Task: estimate the RPBE result for a chlorine–vacancy defect pair (Clᵢ–Va_Y) in YAl₃ (space group P6₃/mmc, #194) (remark: not checked against measurements).
Answer: E_f − E_f,min for Cl sites, Al-rich limit bounded by zero native defect formation energy 0.00 eV, E_f − E_f,min for Cl sites, Y-rich limit bounded by zero native defect formation energy 3.93 eV and ΔE_f relative to the most stable Cl site (midpoint chemical potentials) 1.88 eV